Simulation summary

According to ωB97X-D3(BJ), gaseous Rh(PF3)3⁺ (singlet, cation of: tris(trifluorophosphine)rhodium) has a center-to-ligand d_min(Rh–P) of 2.118 Å, a max. central atom-ligand distance d(Rh-P) of 2.278 Å, a smallest P–Rh–P valence angle of 89 deg and a maximum P–Rh–P valence angle of 178 deg.